DFT results

- 6H-BaRuO3 in P63/mmc, Lu substituting for Ba (site 2 of 2), 1 in 6: MACE-MPA-0 (machine-learned potential) ΔE_sub -0.94 eV
- NbWSe3Te in P3m1, Sb substituting for Te (site 2 of 2), 1 in 6: r2SCAN+rVV10 ΔE_sub 1.32 eV
- Zn₅Zr₄Hf in No. 123, Mo_Hf defect, 1 out of 4: DFT (PBEsol) ΔE_sub 1.60 eV
- Al₈Fe₅ in No. 217, Au_Al defect (12-fold site), 1 out of 16: DFT (PBEsol) ΔE_sub 0.38 eV
- Pt₃RhSr₂Si₄ in No. 115, La_Sr defect, 1 out of 8: MACE-MPA-0 (machine-learned potential) ΔE_sub -1.04 eV
- SnGeO₄ in No. 65, S_O defect (next to 2 Ge and 1 Sn), 1 out of 16: MACE-MPA-0+D3(BJ) (machine-learned potential) ΔE_sub 3.62 eV
- Ca₃SiO in No. 74, Br_Si defect, 1 out of 6: DFT (r2SCAN) ΔE_sub 1.06 eV
- Zn₅Mg₂O₇ in No. 44, Cu_Zn defect (site 1 of 3), 1 out of 10: DFT (PBEsol) ΔE_sub 2.61 eV
- AgNa₂P in No. 63, Hg_Na defect, 1 out of 16: DFT (PBEsol) ΔE_sub 1.21 eV
- BeP2 in C2/c, V substituting for P (site 1 of 5), 1 in 16: r2SCAN+rVV10 ΔE_sub 3.13 eV
- zirconium monotelluride, Cl_Te defect in a sheet, 1 out of 18: DFT (r2SCAN) (remark: doubtful) ΔE_sub 0.12 eV
- wurtz-kesterite ZnAg₂SiS₄, Cl_S defect (site 2 of 4), 1 out of 16: DFT (PBEsol) ΔE_sub 1.55 eV
- TiNb2Si6 in C222, As substituting for Si (next to 4 Nb, 9 Si and 1 Ti), 1 in 24: DFT (r2SCAN) ΔE_sub 0.15 eV
- Zn2Sn2PSb3 in C2, Cu substituting for Zn, 1 in 8: hybrid DFT (HSE06) (remark: doubtful: it includes the strain energy of another functional's geometry) ΔE_sub 0.83 eV
- Zn₂MgO₃ in No. 38, Cu_Zn defect (site 3 of 4), 1 out of 8: DFT (r2SCAN) (remark: doubtful: it includes the strain energy of another functional's geometry) ΔE_sub 2.03 eV
- hexagonal pentaniobium trisilicide, Cd_Nb defect (8-fold site), 1 out of 20: r2SCAN+rVV10 ΔE_sub 2.79 eV
- SrCa2ZnN in Pmmm, O substituting for N, 1 in 6: MACE-MPA-0 (machine-learned potential) ΔE_sub -3.85 eV
- Al₅Ir₄Nb in No. 123, Cd_Al defect (site 3 of 3), 1 out of 20: DFT (r2SCAN) ΔE_sub 2.76 eV
- CdGePAs in No. 9, Si_P defect, 1 out of 8: hybrid DFT (HSE06) (remark: doubtful: it includes the strain energy of another functional's geometry) ΔE_sub 1.70 eV
- Al₅FeHf in No. 123, Co_Fe defect, 1 out of 4: MACE-MPA-0 (machine-learned potential) ΔE_sub -0.40 eV
- AgPd₄La₂Si₃ in No. 115, Sb_Si defect (4-fold site), 1 out of 12: MACE-MPA-0 (machine-learned potential) ΔE_sub -0.50 eV
- NaInP in C2/m, Ge substituting for P, 1 in 12: DFT (PBEsol) ΔE_sub 1.03 eV
- Ba3Sc2ZrO9 in P-3m1, Ti substituting for Sc, 1 in 4: SevenNet-0 (machine-learned potential) ΔE_sub -1.68 eV
- Co₂Hf in No. 227, Ni_Co defect, 1 out of 16: DFT (PBEsol) ΔE_sub -0.11 eV